With r2SCAN, we obtain for Sn substituting for Ga in Mg2AgGaTe4 (space group I-42m) (1 in 4) a lattice constant a of 6.460 Å, a lattice constant c of 12.60 Å, a mean distance from the doped site to its 4 nearest neighbours of 2.911 Å and a change in volume per atom of 2.016 %. With HSE06, we obtain for neutral Se on the Pb site (site 2 of 7) in monoclinic Pb7Se4Te3 (space group Cm, No. 8) (simulation box of 42 atoms) a mean outward shift of the defect site's first shell of neighbours of 0.049 Å and a largest shift of a host atom of 0.187 Å. Calculations on trigonal HfZrBiSb (hafnium zirconium bismuth antimonide) (space group P-3m1, No. 164) with PET-OMAD-S (machine-learned potential) (remark: without LO-TO splitting) yield a top optical phonon of 226 cm⁻¹. Calculations on a (1 0 0) slab of monoclinic Fe2Pd8Al intermetallic (space group C2/m, No. 12) (film thickness 13.2 Å) with HSE06 yield a net moment of 0.76 μB per atom. With CAM-B3LYP, we obtain for a neutral B vacancy (next to 2 As and 2 P) in B4P2AsSb (space group Pmm2) (32-atom cell) a calculated gap between filled and empty levels of 0.000 eV. With HSE06, we obtain for a neutral S vacancy (3-fold site) in orthorhombic CaSn2S4 (calcium tin sulfide) (space group Ama2, No. 40) (simulation box of 28 atoms) a mean outward shift of the defect site's first shell of neighbours of -0.588 Å and a largest shift of a host atom of 0.661 Å. With r2SCAN+D3(BJ), we obtain for neutral Ag on the Al site in orthorhombic Au2Ag5Al intermetallic (space group Pbam, No. 55) (supercell size: 32 atoms, reference: pure elements) (remark: doubtful) a defect formation energy of 0.35 eV. Calculations on rhombohedral CaCuF6 (calcium copper fluoride) (space group R-3, No. 148) with HISS yield a largest spin moment on one atom of 0.946 μB. Calculations on rhombohedral scandium(III) telluride (space group R-3c, No. 167) with PBEsol yield an energy of formation of -1.19 eV per atom. With HSE12s, we obtain for a (001) film of HfNb2Ge (hafnium niobium germanide) (thickness t ≈ 8 Å (ordered-cell indices), Ta substitution at the outermost Nb sites) a calculated band gap of 0.00 eV. Calculations on a (1 0 0) slab of orthorhombic MoPt2 intermetallic (space group Immm, No. 71) (film thickness 5.5 Å) with r2SCAN yield a mean distance to the nearest neighbour of 2.562 Å, a distance between the film's outermost nuclei of 4.042 Å and a shortest distance between two atoms of 2.500 Å. Calculations on CaPtP (space group Pmc21) with r2SCAN yield a volume of 19.7 Å³ per atom.